{"formula": "CaMgIn", "sg": "P-62m", "xc": "PBEsol", "lowest q = 0 optical phonon frequency ν_opt (minus sign if imaginary) [cm^-1]": 79.48}
{"formula": "Sc₂RhPd", "sg": "P4/mmm", "case": "(110) surface, 11.3-Å-thick slab", "xc": "HSE06", "density of states N(E) averaged over approximately EF ± 0.2 eV [states/eV per atom]": 0.523}
{"formula": "CsUZrTe₅", "sg": "Pmma", "case": "neutral point defect v_Cs, relative to the pure elements, supercell of 32 atoms", "xc": "r2SCAN", "remark": "doubtful", "energy of formation [eV]": 3.3}
{"formula": "Sn2S3Te", "sg": "P3m1", "case": "neutral Te vacancy, 24-atom cell", "xc": "HSE06+D3(BJ)", "density of states N(E) averaged over approximately EF ± 0.4 eV [states/eV per atom]": 0.203}
{"formula": "LaSc₂AlO₆", "sg": "R3", "xc": "r2SCAN", "calculated Eg [eV]": 5.1}
{"formula": "Zr₃TiMo₂N₆", "sg": "P-1", "case": "neutral point defect v_N (next to 2 Mo, 1 Ti and 3 Zr), relative to the pure elements, supercell of 36 atoms", "xc": "PBEsol", "energy of formation [eV]": 3.2}
{"formula": "Ca₄La₃YIr₄Zn₄", "sg": "C2", "xc": "r2SCAN", "density [g/cm³]": 7.291, "average nearest-neighbor distance ⟨dNN⟩ [angstrom]": 2.790, "a [angstrom]": 9.224, "unit-cell edge length b [angstrom]": 11.31, "lattice constant c [angstrom]": 8.286, "angle between the a and c axes of the conventional cell [deg]": 116.7}
{"formula": "WNi₇", "sg": "P-6m2", "xc": "WC", "density of states N(E) averaged over approximately EF ± 0.4 eV [states/eV per atom]": 1.303}